crystal; system; functional; remark; result
extra Co atom in hydrogenated amorphous silicon carbide (SiC:H) with 42% H; charge 0, mean over cells' lowest sites; PBEsol on r2SCAN geometries; "not checked against measurements; the glass is a bond-switching model; the glass settled further in some cells"; "solution energy (against bulk Co) 1.26 eV; solution energy (against a free Co atom) -4.56 eV"
amorphous In-Ga oxide (In:Ga = 1:5); Ga atom (bonded to 5 O at 1.84 to 2.28 Å), defect-free, quenched sample 2; LAK on r2SCAN geometries; "such values missed their lab check; a learned potential made the glass"; quadrupole coupling C_Q of ⁷¹Ga 19.7 MHz